GaHgSbTe (112̄0) (R3m, No. 160) (6.6 Å thick) was studied in N12-SX, where its ionization potential equals 5.0 eV. A Sn_In center (site 3 of 3) in GaIn₈Ca₂ (Cmmm, No. 65) (sublattice concentration 1/24) was studied in r2SCAN+D3(BJ)-ATM, where its density of states within about 0.4 eV of the Fermi level equals 0.413 states/eV per atom. Mo₂WTa₂S₁₀ (Cm, No. 8) was studied in r²SCAN, where its density of states within about 0.4 eV of the Fermi level equals 0.316 states/eV per atom. The (11-20) surface of LaScNi2Si2 (P-3m1) (8.2 Å film) was studied in r²SCAN, where its density of states within about 0.2 eV of the Fermi level equals 0.537 states/eV per atom. Pd₂Co (Immm, No. 71) was studied in BLYP, where its density of states within about 0.2 eV of the Fermi level equals 0.962 states/eV per atom, its mean Fermi velocity equals 3.182 10⁵ m/s, its spin polarisation near the Fermi level equals -74.94 % and its largest spin moment on one atom equals 1.967 μB. Within mBEEF, Pt₃Fe₂ (100) (Fdd2, No. 43) (9.2 Å thick) is found to have a work function of 5.4 eV. Within r2SCAN+rVV10, an Oᵢ⁰ center in NbHf₄CN₄ (Cm, No. 8) (30-atom cell, μ_i = μ_i(pure element)) (remark: doubtful: it includes the strain energy of another functional's geometry) is found to have a defect formation energy of -1.1 eV. MoRh2Zn (P4/mmm) was studied in HSE (remark: doubtful: it includes the strain energy of another functional's geometry), where its energy of formation equals -0.4 eV per atom. A Ga_Mg center in FeMg₂BaH₈ (P3̄m1, No. 164) (sublattice concentration 1/6) was studied in PBE0 (remark: doubtful), where its net spin moment of the cell equals 0.000 μB and its largest spin moment on one atom equals 0.000 μB. Cr₂Hf₃N₅ (001) (I4/mmm, No. 139) (10.9 Å thick) was studied in r²SCAN, where its surface energy equals 1.1 J/m². A nanosheet of Mo₂WSe₄Te₂ (Cm, No. 8) (thickness 1 layer) was studied in r2SCAN+D3(BJ) (remark: doubtful), where its ionization potential equals 5.6 eV. Within MACE-MPA-0+D3(BJ) (machine-learned potential), an Au_Ti center in barium titanate (Amm2, No. 38) (sublattice concentration 1/6) is found to have a substitution energy of 10.5 eV.